Compound, System, Method, Remark, Initial-state part of the S 2p3/2 shift (relative to S bonded to 2 H in gaseous H2S) [eV]
hydroxylated α-Al2O3(0001) (15.3 bridging OH/nm²), "S atom (bonded to O of the surface; accepting 2 H bonds from O) of adsorbed atomic S, coverage 0.73 × 10¹⁴ cm⁻²", r2SCAN ΔSCF on r2SCAN+rVV10 geometries, not checked against measurements, -1.75